DFT results

Calculations on the reaction SiCl2CH3* → CH3* + SiCl2* on Si-terminated tetragonal WSi2(112) with RPBE//rev-vdW-DF2 (remark: only an estimate, as no saddle converged) yield an E_TS − E_IS, with the adsorbed reactant as initial state of 1.34 eV.

With RPBE//rev-vdW-DF2, we obtain for the surface reaction Al(CH₂CHCH₂)(C₂H₅)₂_ads → Al(C₂H₅)₂_ads + CH₂CHCH₂_ads at the Al/Rh-terminated (110) surface of RhAl an E_TS − E_IS, with the adsorbed reactant as initial state of 0.27 eV and a transition-state energy referenced to the vapour-phase reactant of -0.30 eV.